Crystal & Space group & Case & Method & Remark & Hf-177 isotropic HFCC [MHz] & b(¹⁷⁷Hf) in A∥ = a + 2b [MHz] \\
\hline
monoclinic HfO2 & P21/c & interstitial Ta, charge -2, spin 1/2, about C1 symmetry, nucleus: Hf with 7 O at 2.03 to 2.24 Å, 5.23 Å from the atom with the most spin & DFT-HSE06 & hardly checked against measurements for such a metal; this charge is never the stable one; the orbital term is left out, and may be large; the isotropic part lacks core polarization & 23.4 & 1.41 \\